DFT results

Compound; Symmetry; Theory; Remark; ΔE_mix vs. C2/m CdZnGa4O8 and C2/m CdZnAl4O8 [meV per atom]
CdZnAlGa3O8; Cm; RPBE; doubtful: it includes the strain energy of another functional's geometry; 6.379